Calculated properties

Crystal & Space group & System & Method & Remark & Result \\
\hline
baddeleyite-type HfO$_{2}$ & - & nearest-neighbor Sr$_\text{Hf}$–Ba$_\text{Hf}$ pair & HSE06 & the host may rearrange around Ba_Hf–Sr_Hf(0) & (0/-2) charge transition level above the VBM 1.68 eV; (0/-2) charge transition level below the CBM 4.01 eV \\
Li$_{2}$GeF$_{6}$ & P4$_{2}$/mnm, no. 136 & Va$_\text{F}$, site 4f at 0.28 0.28 0 & r2SCAN with HSE06 band edges & - & (+1/0) charge transition level above the VBM 5.59 eV; (+1/0) charge transition level below the CBM 3.22 eV; (0/-1) charge transition level above the VBM 6.04 eV; (0/-1) charge transition level below the CBM 2.77 eV \\